Simulation summary

B1 MgO, complex of H in an interstitial position and H in an interstitial position, charge +1, spin 1/2, about D2h symmetry, nucleus: Mg with 6 O at 2.06 to 2.14 Å and 1 H at 2.31 Å, 2.14 Å from the atom with the most spin, mean of 4 alike by r²SCAN on HSE06 geometries (remark: this charge is never the stable one) => magnesium-25 quadrupole coupling constant eQV_zz/h 1.66 MHz, net spin within the atom's Voronoi cell -0.002 electrons
low quartz (SiO<sub>2</sub>), complex of substitutional Mg on the Si site and substitutional N on the O site, charge +1, spin 1, about C1 symmetry, nucleus: Mg with 4 O at 1.84 to 2.19 Å, part of the defect, 3.49 Å from the atom with the most spin by PBEsol on HSE06 geometries => magnesium-25 quadrupole coupling constant eQV_zz/h 21.1 MHz, net spin within the atom's Voronoi cell 0.000 electrons
alpha-Al2O3 (R-3c), Mg on Al's site next to interstitial H, charge +2, spin 1, about C1 symmetry, nucleus: Mg with 6 O at 1.89 to 2.18 Å, part of the defect, 3.32 Å from the atom with the most spin by PBEsol on HSE06 geometries => magnesium-25 quadrupole coupling constant eQV_zz/h 11.4 MHz, net spin within the atom's Voronoi cell 0.000 electrons